DFT results

tetragonal Ni₆SiSb [P4/mmm] was studied in MACE-MPA-0 (machine-learned potential), where its elastic tensor component C44 equals 92.27 GPa, its ν (Hill average) equals 0.317, its vL (polycrystal) equals 5.665 km s⁻¹, its speed of sound (shear waves, polycrystal) equals 2.934 km s⁻¹ and its elastic-constant Debye temperature TD equals 429.4 K.